[r²SCAN+rVV10] tetragonal polymorph of Hf0.5Zr0.5O2 (P42/nmc) with 12.5% of its cation sites taken by In and 12.5% by Ta, stress-free, one quasi-random Hf12Zr12In4Ta4O64 cell: effective coordination number of In = 5.8, mean bond length of In = 2.168 Å, effective coordination number of Hf = 6.4, mean bond length of Hf = 2.128 Å, effective coordination number of Zr = 6.4, mean bond length of Zr = 2.137 Å
[r²SCAN+rVV10] anatase TiO2:In (2 In replacing Ti, 1 O vacancy, 24-formula-unit cell), lowest arrangement found, stress-free, space group Pmm2 (remark: not checked against measurements): effective coordination number of In = 5.6, largest displacement of In from its ideal site = 0.10 Å, largest displacement of O from its ideal site = 0.50 Å
[r²SCAN+rVV10] HfO2 in the antipolar Pbca structure, dual-substituted on the cation sublattice with 12.5% In and 12.5% Nb, stress-free, one quasi-random Hf24In4Nb4O64 cell: effective coordination number of In = 6.7, mean bond length of In = 2.199 Å, effective coordination number of Hf = 6.8, mean bond length of Hf = 2.132 Å, effective coordination number of Nb = 6.6, mean bond length of Nb = 2.047 Å
[r²SCAN+rVV10] indium- and niobium-codoped HfO2, space group Pbcn (No. 60), cation-site fractions 6.25% In and 6.25% Nb, stress-free, one quasi-random Hf28In2Nb2O64 cell: effective coordination number of In = 5.9, mean bond length of In = 2.149 Å, effective coordination number of Hf = 5.8, mean bond length of Hf = 2.079 Å, effective coordination number of Nb = 5.6, mean bond length of Nb = 1.984 Å
[r²SCAN+rVV10] polar orthorhombic HfO2 (space group Pca2_1) with 3.12% of the cations replaced by In and 3.12% by Ta, stress-free, one quasi-random Hf30InTaO64 cell: effective coordination number of In = 6.7, mean bond length of In = 2.196 Å, effective coordination number of Hf = 6.8, mean bond length of Hf = 2.131 Å, effective coordination number of Ta = 6.6, mean bond length of Ta = 2.046 Å
[r²SCAN+rVV10] monoclinic (P21/c) ZrO2 with In on 6.25% of the cation sites and Nb on 6.25% of the cation sites, stress-free, one quasi-random Zr28In2Nb2O64 cell: effective coordination number of In = 6.5, mean bond length of In = 2.192 Å, effective coordination number of Zr = 6.7, mean bond length of Zr = 2.141 Å, effective coordination number of Nb = 6.5, mean bond length of Nb = 2.045 Å
[r²SCAN+rVV10] Hf0.5Zr0.5O2 with the monoclinic P21/c structure and dual cation substitution by In (3.12%) and Ta (3.12%), stress-free, one quasi-random Hf15Zr15InTaO64 cell: effective coordination number of In = 6.6, mean bond length of In = 2.193 Å, effective coordination number of Hf = 6.7, mean bond length of Hf = 2.128 Å, effective coordination number of Zr = 6.7, mean bond length of Zr = 2.139 Å
[r²SCAN+rVV10] ZrO2 with the monoclinic P21/c structure and dual cation substitution by In (3.12%) and Nb (3.12%), stress-free, one quasi-random Zr30InNbO64 cell: effective coordination number of In = 6.6, mean bond length of In = 2.196 Å, effective coordination number of Zr = 6.7, mean bond length of Zr = 2.141 Å, effective coordination number of Nb = 6.4, mean bond length of Nb = 2.043 Å